Computed values

Compound; Case; Theory; Remark; log10(reaction probability per collision from the gas) at 300 °C, site blocking by the layer ignored
SiH₄* → SiH₃* + H* on Mo(110) precovered with 6.2 Br/nm²; slab cell with a surface area of 1.12 nm²; harmonic transition-state theory on optB88-vdW//rev-vdW-DF2; the same calculation in rev-vdW-DF2 missed its lab check on clean surfaces' barriers; 0.0
the reaction Ru(C6H6)(chd)* → Ru(cyclo[CCHCHCHCHCH])(chd)* + H* on Ru(0001) precovered with 1.3 chd per nm²; 1.59 nm² cell, chd: 1,3-cyclohexadiene; harmonic transition-state theory on optB88-vdW//rev-vdW-DF2; "the same calculation in rev-vdW-DF2 missed its lab check on clean surfaces' barriers; the search may have missed a lower arrangement of the layer; any barrier to entering the layer is left out; may be too fast, as any rise to the separated fragments isn't counted"; 0.0